formula	system	method	remark	⁷¹Ga quadrupolar coupling constant C_Q [MHz]
InGaZnO4 (amorphous, low density, 5.24 g/cm³)	Ga atom (bonded to 4 O; 3.36 Å from the defect) at interstitial H (charge -1; as H on metal; nearest metals Zn at 1.6 Å, Zn at 1.8 Å, Zn at 3.3 Å, Ga at 3.4 Å and Ga at 3.7 Å)	LAK on r2SCAN geometries	such values missed their lab check; a learned potential made the glass; usually not the lowest form at this charge	9.0